In3GaAl2N6 (Cm) | MACE-MPA-0 (machine-learned potential) | E$_{form}$ -0.50 eV/atom
ordered Sc$_{0.5}$In$_{0.5}$N (R$\bar{3}$m) | revPBE | electron effective mass m* 0.21 m_e
LiPbAlP$_2$ (Pmmm) | PET-OMAD-S (machine-learned potential) (remark: doubtful: it relaxed to a cell whose proportions differ from the given one's by over 8%) | frequency of the lowest Γ-point optical mode (negative values denote imaginary frequencies) -54.59 cm-1
ordered In$_{0.5}$Ga$_{0.5}$AlSe$_3$ (R3) | r2SCAN+D3(BJ) | calculated E$_{gap}$ 0.78 eV
ordered MgGe$_{0.5}$Si$_{0.5}$N$_2$ (Pc), +2.25% uniaxial strain along [100], other dimensions held | PBE0 | calculated minimum direct energy gap 5.848 eV
InGaAl2N4 (Pm), +1.2% biaxial strain in the (010) plane | PET-MAD-S 1.6 (machine-learned potential) | volume 12.0 Å³ per atom
NbMnGe (P$\bar{6}$2m) | vdW-DF-cx | magnetization M 0.24 μB per atom
W$_2$Mn$_3$Si (P6$_3$/mmc), -1.2% uniaxial strain along [0001] | SCAN | DOS within ~0.4 eV of E$_F$ 0.715 states/eV per atom | spin polarisation in the vicinity of the Fermi level 43.13 % | maximum local spin moment 1.692 μ_B